First-principles data

Compound	System	Functional	Remark	G(TS5, Si–N cleavage) − G(separated reactants) at 25 °C [kJ mol⁻¹]
neutral Si–N hydrolysis of SiF₃-NHSiH₃ (Si3N4 cluster model) in water	associative reaction in pure water with 2 more waters included explicitly	ωB97M-V/C-PCM//B3LYP-D4	this method missed its lab check; no saddle was found, so a constrained structure stands in for it	-6.4